Calculated properties

| Formula | Space group | Case | Method | Remark | Result |
|---|---|---|---|---|---|
| orthorhombic GaCo2Y2(100) slab | Cmmm | t_film = 7.4 Å | GGA-PBEsol | - | work function Φ 3.59 eV |
| trigonal Pt2YSrP2 | P-3m1 | S substituting for P (S_P), 1-in-8 replacement | GGA-PBEsol | - | density of electronic states g(E) within roughly 0.4 eV on either side of the Fermi level 0.297 states/eV per atom |
| tetragonal ordered Mo0.5W0.5Ni3Ga2 | I4/mmm | - | r²SCAN | - | volume 12.2 A^3/atom |
| trigonal Nb2ZrCN2 | P-3m1 | Pb substituting for Zr (Pb_Zr), 1-in-4 replacement | r²SCAN | - | density of electronic states g(E) within roughly 0.4 eV on either side of the Fermi level 0.336 states/eV per atom |
| MnCoAlB2 | Amm2 | (010) surface, 5.8 Å film | HSEsol | - | work function Φ 4.93 eV |
| trigonal IrAg2F6 | P-31m | - | GGA-PBEsol | - | density of electronic states g(E) within roughly 0.4 eV on either side of the Fermi level 0.617 states/eV per atom; spin polarization near the Fermi level -46.47 %; maximum local spin moment 0.522 μ_B |
| SbGaSe2Te | - | 2D form | HSE | doubtful | electron affinity (EA) 4.70 eV |
| monoclinic ordered HfS1.2Se0.4Te0.4 | Cm | neutral S vacancy (V_S) (site 3 of 6), relative to the pure elements, supercell of 30 atoms | PET-OMat-S+D3(BJ) (machine-learned potential) | - | formation energy 3.87 eV |
| orthorhombic ordered Sc0.25Ga0.5Al0.25N | Cmmm | Fe substituting for Ga (Fe_Ga), 1-in-8 replacement | GGA-PBEsol | - | computed ε(lowest unoccupied) − ε(highest occupied) 0.000 eV |
| Ca5Mg | P-6m2 | (11-20) surface, 5.7 Å film | GGA-PBEsol | - | work function Φ 2.85 eV |
| monoclinic CrLa2O6(001) slab | C2/c | t_film = 16.0 Å | SevenNet-l3i5 (machine-learned potential) | - | γ_surf 0.57 J/m² |
| tetragonal Ga2NiRhLa(100) slab | P4/nmm | t_film = 8.5 Å | r2SCAN+rVV10 | - | density of electronic states g(E) within roughly 0.2 eV on either side of the Fermi level 0.678 states/eV per atom |
| cubic Pt6Mg2B | Fm-3m | neutral Mg vacancy (V_Mg), relative to the pure elements, supercell of 36 atoms | r²SCAN | - | formation energy 3.61 eV |
| orthorhombic HgCu2GeS2Te2(110) slab | Fmm2 | t_film = 5.8 Å | GGA-PBEsol | - | γ_surf 0.30 J/m² |
| Mg3IrAu2 | P4/mmm | - | HSE | - | density of electronic states g(E) within roughly 0.2 eV on either side of the Fermi level 0.227 states/eV per atom |
| tetragonal ordered Hf0.5Ti1.5CN | P4/mmm | neutral Hf antisite on the Ti site (Hf_Ti) (next to 4 C and 2 N), 32-atom supercell | r²SCAN | - | density of electronic states g(E) within roughly 0.4 eV on either side of the Fermi level 0.289 states/eV per atom |